DFT results

1. CrSn<sub>3</sub>Br<sub>2</sub>Cl<sub>6</sub> (C2/m): r2SCAN+U+rVV10 Cr–Cl nearest-neighbor distance 2.40 angstrom, Sn–Cl nearest-neighbor distance 2.82 angstrom, Sn–Br nearest-neighbor distance 2.94 angstrom
2. BaPtBi<sub>2</sub> (Cmcm): r2SCAN+rVV10 Pt–Bi nearest-neighbor distance 2.73 angstrom, Ba–Bi nearest-neighbor distance 3.65 angstrom
3. Ni<sub>8</sub>Pt<sub>6</sub>Cu (P-1): r2SCAN Ni–Pt nearest-neighbor distance 2.54 angstrom, Pt–Cu nearest-neighbor distance 2.59 angstrom
4. vacancy-ordered double perovskite Cs2SnBr6 (Fm-3m): r2SCAN+rVV10 Sn–Br nearest-neighbor distance 2.62 angstrom, Cs–Br nearest-neighbor distance 3.81 angstrom
5. Rb<sub>6</sub>MnP<sub>4</sub> (P6<sub>3</sub>mc): r2SCAN+rVV10 Mn–P nearest-neighbor distance 2.22 angstrom, Rb–P nearest-neighbor distance 3.35 angstrom
6. CsLiPuO3 (P21/m): r2SCAN Li–O nearest-neighbor distance 1.91 angstrom, Pu–O nearest-neighbor distance 2.12 angstrom, Cs–O nearest-neighbor distance 3.16 angstrom
7. PdAlIrO<sub>6</sub> (P-31c): r2SCAN Al–O nearest-neighbor distance 1.88 angstrom, Ir–O nearest-neighbor distance 1.94 angstrom, Pd–O nearest-neighbor distance 2.05 angstrom
8. LaMgCu<sub>2</sub>Zn<sub>2</sub> (P-3m1): r2SCAN Cu–Zn nearest-neighbor distance 2.48 angstrom, Mg–Cu nearest-neighbor distance 2.81 angstrom, La–Zn nearest-neighbor distance 3.29 angstrom
9. SmAuSb<sub>2</sub> (P4/nmm): r2SCAN+rVV10 Au–Sb nearest-neighbor distance 2.85 angstrom, nearest-neighbour spacing d(Sb–Sb) 3.09 angstrom, Sm–Sb nearest-neighbor distance 3.19 angstrom
10. RbKOsF<sub>6</sub> (P312): r2SCAN Os–F nearest-neighbor distance 1.95 angstrom, K–F nearest-neighbor distance 2.61 angstrom, Rb–F nearest-neighbor distance 2.84 angstrom
11. RbLi2InCl6 (R-3): r2SCAN+rVV10 Li–Cl nearest-neighbor distance 2.51 angstrom, In–Cl nearest-neighbor distance 2.52 angstrom, Rb–Cl nearest-neighbor distance 3.26 angstrom
12. Hf2CBi (P63/mmc): r2SCAN Hf–C nearest-neighbor distance 2.30 angstrom, Hf–Bi nearest-neighbor distance 3.09 angstrom